r2SCAN meta-GGA predicts that the CsCl-type RuAl Σ3 (111)[1-10] symmetric tilt boundary with Zn replacing Ru (with 1.62 solute atoms per square nanometre) has a minimum Zn-Ru distance of 2.46 Å, a minimum Zn-Al distance of 2.53 Å, a net Bader charge of the Zn solute atom of -0.50 e and a change in grain boundary normal expansion with respect to the clean boundary of 0.02 Å.